DFT results

* N3≡Ga• + NH$_{2}$ near the polar-face Si$_{3}$N$_{4}$/Al$_{0.25}$Ga$_{0.75}$N interface, 0.6 Å from interface 1 on the Al$_{0.25}$Ga$_{0.75}$N side, metal-face Al$_{0.25}$Ga$_{0.75}$N(0001) in contact with Si$_{3}$N$_{4}$: DFT-r2SCAN (remark: one site in one model; the passivant also bonds to other atoms; its depth differs with its charge; this method missed its lab check) d(N-H), q = 0 1.019 Å, harmonic ν(N-H) at charge state 0 3407 1/cm, anharmonic N-H stretch wavenumber, charge state 0 3234 1/cm, harmonic N–deuterium stretch wavenumber, q = 0 2489 1/cm, N-D local vibrational mode (LVM) frequency with anharmonic correction, charge state 0 2397 1/cm